Simulation summary

DFT (r2SCAN) gives chlorine substituting for oxygen in amorphous InGaZnO4 with a low density of 4.75 g/cm³ (oxygen position formerly bound to gallium (1.83 Å), zinc (2.00 Å) and indium (2.06 Å)) (remark: a learned potential made the glass; not checked against measurements; one site in one model) a reaction energy of filling the O vacancy (negative if favourable) (from ½Cl2, charge 0 when empty and +1 when filled, Fermi level at the conduction band minimum) of -2.43 eV and a reaction energy of filling the O vacancy (negative if favourable) (from ½Cl2, charge +2 when empty and +1 when filled, Fermi level at the conduction band minimum) of -2.91 eV.
DFT (r2SCAN) gives an O atom (bonded to 2 Ga and 1 Zn; 3.85 Å from the defect) at an O vacancy holding two H (charge +2; as one H on metal and a hydroxyl; the missing O was bonded to 3 Ga; nearest metals Ga at 1.6 Å, Ga at 2.0 Å, Ga at 2.3 Å, Zn at 3.1 Å and Ga at 3.2 Å) in amorphous gallium zinc oxide with an atomic Ga:Zn ratio of 2:1 (remark: not checked against measurements; a learned potential made the glass; without the cell's charged background, about 0.2 eV higher per unit of positive charge; with the core hole its sign may differ) an initial-state O 1s binding-energy shift (relative to its element's mean in the defect-free film) of 0.04 eV and an initial-state O 1s binding-energy shift (relative to the same atom without the defect) of 0.20 eV.